1. La₂Se₃O₁₂ (R3̄c): r2SCAN meta-GGA ab-plane effective electron mass 2.1 m_0, electron effective mass along c 1.9 m_0
2. CrPaSi2O8 (I-4m2): r²SCAN+U ab-plane effective electron mass 5.3 m_0
3. V₂Li₅N₅ (C2/m): r2SCAN meta-GGA effective electron mass in the b direction 0.66 m_0, electron effective mass along c 1.6 m_0, conduction-band effective mass along the bc-plane normal 16 m_0
4. Lu₅As₂O₁₀Cl (C2/m): r2SCAN meta-GGA electron effective mass in a direction tilted 5 degrees from the perpendicular to the ab plane 1.1 m_0, effective electron mass in the b direction 1.4 m_0, electron effective mass at 5° from the a axis 5.9 m_0
5. PbMo₂O₁₁Se₂ (P1̄): r²SCAN+rVV10 effective electron mass along a direction 11° from [010] 2.5 m_0, effective mass mn* for electrons 12° away from the c axis 9.4 m_0, CB effective mass me* at 12° from the a* direction 40 m_0
6. TiMg₄N₄ (P1̄): r2SCAN meta-GGA effective electron mass along a direction 21° from [010] 0.36 m_0, CB effective mass me* at 12° from the a* direction 0.44 m_0, electron effective mass in a direction tilted 24 degrees from the perpendicular to the ab plane 0.94 m_0
7. Cs2SiBrCl5 (I4mm): r²SCAN+rVV10 ab-plane effective electron mass 0.64 m_0, electron effective mass along c 0.55 m_0
8. In₄MnMgS₈ (R3m): r2SCAN meta-GGA ab-plane effective electron mass 0.18 m_0, electron effective mass along c 0.16 m_0
9. PaLi₅Se₅ (C2/m): r2SCAN meta-GGA effective electron mass in the b direction 4.3 m_0, electron effective mass me* at 2° to [101̄] 31 m_0
10. PaMn₂Tl₃Te₆ (C2/m): r²SCAN+rVV10 electron effective mass me* at 17° to [101̄] 48 m_0
11. Pu₂AcK₃O₉ (P3m1): r2SCAN meta-GGA ab-plane effective electron mass 25 m_0
12. UAc₂O₆ (Immm): r2SCAN meta-GGA electron effective mass along a 1.8 m_0
13. CdOHF (P2₁2₁2₁): r2SCAN meta-GGA electron effective mass along c 0.37 m_0, effective electron mass in the b direction 0.40 m_0, electron effective mass along a 0.42 m_0
14. ThTe₃ (P2₁/m): r²SCAN+rVV10 electron effective mass at 3° from the a axis 0.12 m_0, electron effective mass in a direction tilted 3 degrees from the perpendicular to the ab plane 2.7 m_0, effective electron mass in the b direction 7.5 m_0
15. PaFe₂Tl₃O₆ (P3̄m1): r²SCAN+U ab-plane effective electron mass 1.2 m_0, electron effective mass along c 1.0 m_0
16. AuCuRb₂F₈ (Immm): r2SCAN meta-GGA effective electron mass in the b direction 1.6 m_0, electron effective mass along a 13 m_0
17. V₂Se₃ (P1): r2SCAN meta-GGA electron effective mass me* at 21° to [011̄] 1.8 m_0, CB effective mass me* at 20° from the a* direction 4.5 m_0, electron effective mass me* at 13° to [011] 6.4 m_0
18. Cs2VIBr5 (I4mm): r²SCAN+U+rVV10 ab-plane effective electron mass 1.7 m_0, electron effective mass along c 3.6 m_0
19. SnMg₂S₄ (P4₁22): r2SCAN meta-GGA ab-plane effective electron mass 0.60 m_0, electron effective mass along c 0.90 m_0
20. C₁₂H₁₀Cl₂N₂Zn (P1̄): r²SCAN+rVV10 electron effective mass at 4° from the a axis 3.0 m_0, conduction-band effective mass 28° off the ac-plane normal 5.8 m_0, electron effective mass me* at 6° to [011] 48 m_0
21. Ca3MgO4 (P4/mmm): r2SCAN meta-GGA ab-plane effective electron mass 0.45 m_0, electron effective mass along c 12 m_0
22. U₂TlK₃Se₆ (C2/m): r²SCAN+rVV10 effective electron mass in the b direction 13 m_0
23. CrCsCl₃ (C2/c): r²SCAN+U+rVV10 effective electron mass in the b direction 2.9 m_0, electron effective mass along a 6.8 m_0
24. ScMnRbS₃ (Cmcm): r2SCAN meta-GGA electron effective mass along c 0.84 m_0, electron effective mass along a 1.6 m_0
25. Cs2Cu3SnF12 (P21/c): r2SCAN meta-GGA effective electron mass in the b direction 6.2 m_0, electron effective mass along c 9.3 m_0
26. C₁₅H₇N₃S₂ (P2₁/m): r²SCAN+rVV10 electron effective mass along a 2.0 m_0, effective electron mass in the b direction 9.5 m_0, effective electron mass along c* 19 m_0
27. NiPSe₃ (C2/m): r²SCAN+rVV10 CB effective mass me* at 12° from the a* direction 1.3 m_0, effective electron mass in the b direction 1.5 m_0, effective mass mn* for electrons 12° away from the c axis 5.0 m_0
28. defect chalcopyrite HgIn2Te4 (I-4): r²SCAN+rVV10 ab-plane effective electron mass 0.099 m_0, electron effective mass along c 0.16 m_0
29. MgBa₂F₆ (P2₁/c): r2SCAN meta-GGA electron effective mass at 5° from the a axis 0.52 m_0, effective electron mass in the b direction 0.55 m_0, electron effective mass in a direction tilted 5 degrees from the perpendicular to the ab plane 0.56 m_0
30. ThCu₂Ba₂Se₅ (C2/m): r²SCAN+rVV10 effective electron mass in the b direction 0.42 m_0, me* along [101̄] 0.44 m_0, electron effective mass me* at 23° to [101] 1.2 m_0
31. TlCm₃O₆ (Cmc2₁): r2SCAN meta-GGA electron effective mass along c 0.34 m_0, effective electron mass in the b direction 0.52 m_0, electron effective mass along a 0.55 m_0
32. 1T-PtS₂: r²SCAN+rVV10 ab-plane effective electron mass 0.34 m_0, electron effective mass along c 0.36 m_0